{"compound": "4H-SiC", "space_group": "P63mc", "system": "F on C's site next to a vacancy of Si, 4H polytype, charge +2, spin 3/2, on the hexagonal site of Si and the quasi-cubic site of C, about Cs symmetry, nucleus: C with 4 Si at 1.88 to 1.89 Å, 2.91 Å from the atom with the most spin, mean of 2 alike", "method": "r2SCAN on HSE06 geometries", "remark": "a state with opposed spins is lower; not HSE06's ground state", "net spin on the atom (in its Voronoi cell) [electrons]": 0.045}
{"compound": "diamond cubic Si", "space_group": "Fd-3m", "system": "substitutional iridium dopant, charge 0, spin 1/2, about C3v symmetry, nucleus: Si with 4 Si at 2.36 Å, 7.79 Å from the atom with the most spin, mean of 3 alike", "method": "PBEsol on HSE06 geometries", "net spin on the atom (in its Voronoi cell) [electrons]": 0.008}
{"compound": "monoclinic HfO2", "space_group": "P21/c", "system": "interstitial H next to interstitial O, charge 0, spin 1/2, about C1 symmetry, nucleus: Hf with 8 O at 2.09 to 2.38 Å, 2.19 Å from the atom with the most spin", "method": "r2SCAN on HSE06 geometries", "remark": "this charge is never the stable one", "net spin on the atom (in its Voronoi cell) [electrons]": -0.008}